tetragonal Co₄Ga₃Ge (cobalt gallium germanide) in P4/mmm, uniaxial strain ∥ [110]: +1%
functional: DFT-HSE06
remark: doubtful
energy relative to the unstrained cell: 0.707 meV/atom
uniaxial stress, positive in tension: 1.829 GPa

KRbRuO2Cl4 in I-4m2
functional: B3LYP
calculated smallest direct gap: 3.438 eV